Calculated properties

H-terminated Si(111) (one H per top Si atom) with 5.2 H per nm² replaced by Cl, surface unit cell of 1.15 nm² by HSE06//r2SCAN+rVV10 (remark: r2SCAN+rVV10 missed its lab check on level shifts) -> surface-modification-induced change in vacuum level relative to the electrostatic potential at the slab center 0.97 eV
initially bare AlN(10-10), after replacing 2.2 N per nm² by 3 Cl each, 0.93 nm² cell by r2SCAN+rVV10 -> surface-modification-induced change in vacuum level relative to the electrostatic potential at the slab center 1.76 eV
hydroxylated monoclinic HfO2(001), with 7.6 bridging OH per nm², after adsorbing 0.9 HF per nm², 1.05 nm² cell by r2SCAN+rVV10 -> surface-modification-induced change in vacuum level relative to the electrostatic potential at the slab center -0.28 eV